{"compound": "Sr6ZnTc2O12", "space_group": "C2/m", "method": "r2SCAN meta-GGA", "mh* (12° from a) [m_e]": 6.9, "hole effective mass along the b axis [m_e]": 6.9, "hole effective mass mh* at 12° from the (001) normal [m_e]": 7.2}
{"compound": "CrO", "space_group": "Cccm", "method": "r2SCAN+U", "c-axis hole mass mh,c [m_e]": 1.7, "hole effective mass along the b axis [m_e]": 2.0, "hole effective mass along [100] [m_e]": 2.7}